DFT results

CaPdCd (Pnma), (001) surface, 8.4 Å film / HSEsol (remark: doubtful: it includes the strain energy of another functional's geometry) / specific surface energy: 1.00 J m-2
Mo7Ni (Im-3m), Co atom occupying a Ni lattice site, 1 of 4 replaced / r2SCAN / average DOS within approximately ±0.4 eV of the Fermi level: 0.804 states/eV per atom / degree of spin polarisation around EF: 1.38 % / largest on-site spin moment: 1.821 μB
Nb5Sn (Cmmm), (100) surface, 6.9 Å film / r2SCAN+SOC (remark: doubtful: it includes the strain energy of another functional's geometry) / specific surface energy: 2.14 J m-2
BaAgSbSe3 (P21/m), Pb atom occupying a Sb lattice site, 1 of 4 replaced / LDA (remark: doubtful: it includes the strain energy of another functional's geometry) / substitutional energy: 0.03 eV
ZrPd3Ge2 (Pmc21), Al atom occupying a Ge lattice site (next to 8 Pd and 1 Zr), 1 of 8 replaced / r2SCAN / substitutional energy: -0.62 eV
(10-10)-oriented FeCo3 surface (P-3m1), d_slab = 6.4 Å / PBEsol+DMFT / largest lasting magnetic moment of any d shell in the paramagnetic regime: 2.327 μB / largest instantaneous d-shell magnetic moment: 2.641 μB
CoPt3Al4 (R3) / r2SCAN+rVV10 / enthalpy of formation: -0.87 eV per atom
HfGaAl2 (Fmmm) / BEEF-vdW / volume per atom: 17.4 Å³/atom
(010)-oriented InGaAsSb surface (Cm), d_slab = 6.5 Å / LDA / computed direct band gap: 0.529 eV
ordered ZnS0.5Te0.5 (I-42d) / PBEsol / enthalpy of formation: -0.57 eV per atom
CuAgMoTe4 (P222) / HSE06 (remark: doubtful: it includes the strain energy of another functional's geometry) / Cu2MoTe4–Ag2MoTe4 mixing energy (P-42m endmembers as reference): -1.402 meV per atom
CaPtSiGe2 (I4mm) / PBEsol / average DOS within approximately ±0.4 eV of the Fermi level: 0.318 states/eV per atom
TaCoNiSi3 (R3m), (11-20) surface, 5.8 Å film / HSE12s / work function Φ: 4.49 eV
Ba2ZrTiO6 (Fm-3m), neutral Zr-on-Ba antisite, 30-atom simulation cell, with respect to the elemental phases / GAM (remark: doubtful: it includes the strain energy of another functional's geometry) / E_form: 3.07 eV
nickel aluminum oxide (I41/amd), Pd atom occupying an Al lattice site, 1 of 8 replaced / TM / average DOS within approximately ±0.4 eV of the Fermi level: 0.193 states/eV per atom / degree of spin polarisation around EF: -92.86 % / net μ_spin per cell: 7 μB / largest on-site spin moment: 1.617 μB
Nb3ZnIn2 (P4/mmm) / MGGAC / average DOS within approximately ±0.4 eV of the Fermi level: 0.435 states/eV per atom